Task: estimate the r²SCAN+D3(BJ) result for Ba2CdH6 [Fm-3m] (on the lattice of Ba2MgH6).
Answer: ε(0) 17.7

Q: What does r²SCAN+D3(BJ) give for ordered Al0.5In0.5N [P-4m2, No. 115]?
A: The ε(0) is 10.0.

Q: What does DFT (PBEsol) give for BePRb [P-6m2, No. 187] (remark: doubtful)?
A: The ε(0) is 9.8.

Q: What does DFT (PBEsol) give for Ca2O6Os [P-3, No. 147] (remark: doubtful)?
A: The ε(0) is 33.4.